formula & case & method & remark & ferroelectric switching barrier [meV per formula unit] & energy difference between the reversed and initial states at fixed dopant positions [meV per formula unit] & ½ΔP on switching, c-axis component [μC/cm2] \\
\hline
polar orthorhombic (Pca21) ZrO2 with Ga on 6.25% of the cation sites and compensating vacancies on 1.56% of the O sites & (001) film at -1% biaxial strain, one quasi-random Zr30Ga2O63 cell, uniform polarization reversal with oxygen crossing the cation planes, through Pbcm & r²SCAN+rVV10 & not checked against measurements & 119.6 & 11.2 & 70.7 \\